{"compound": "Si(110), with one H on each top Si atom", "system": "etch step (*Si)(*SiH)2SiH + H2O(g) → (*SiH)2SiH(OH) + *SiH (H2O breaking the Si-Si back bond), 1.25 nm² cell", "method": "r2SCAN+rVV10", "remark": "this method missed its lab check on barriers", "Ea (from the adsorbed state) [eV]": 1.47, "E(TS) − E(separated reactants) [eV]": 1.33, "Ea,rev [eV]": 1.54, "overall reaction barrier, taken as the greatest climb from any state to one after it [eV]": 1.47}
{"compound": "amorphous SiO2 with 4.1 OH/nm²", "system": "reaction O-H* + GeH4 → O-GeH3* + H2, slab cell with a surface area of 1.45 nm²", "method": "r2SCAN+rVV10", "remark": "this method missed its lab check on barriers; one patch of a glass that a learned potential made; the adsorbed and transition states count from slightly different forms of the surface; the slab has a lower form", "activation barrier relative to the adsorbed state [eV]": 1.71}